First-principles data

MACE-MPA-0 (machine-learned potential) gives CaMgGa<sub>2</sub>Al (I-4m2) a formation energy from the elements of -0.35 eV atom⁻¹.
MACE-MPA-0 (machine-learned potential) predicts that ordered Cd<sub>0.75</sub>Zn<sub>0.25</sub>Se (Cm) has a formation energy from the elements of -0.65 eV atom⁻¹.